[mBEEF] Cd3Y3AgCuZn (space group P-6): computed band gap = 0.00 eV
[r2SCAN+rVV10] Mo4SSe3Te4 (space group #8): shortest distance from S to its first shell of neighbours = 2.403 Å, longest distance from S to its first shell of neighbours = 2.433 Å
[rev-vdW-DF2] CrAsSe4 (space group #12), 120° spin spiral: computed band gap = 0.00 eV
[HSE06] TaW2 (space group #194): volume = 17.3 Å³/atom
[HSE06] Hg2CdTe3 (space group P-3m1): computed band gap = 0.00 eV
[PBEsol] VCoSi (space group #166): computed smallest direct gap = 0.222 eV
[PBEsol] CuGa4MnSe8 (space group #160), +4.5% equibiaxial strain in (0001), other strain components zero: mean distance to the nearest neighbour = 2.521 Å, shortest distance from Se to its first shell of neighbours = 2.419 Å, longest distance from Se to its first shell of neighbours = 2.716 Å
[LDA] Mg3Cu2In2 (space group #166): density of states within about 0.2 eV of the Fermi level = 0.293 states/eV per atom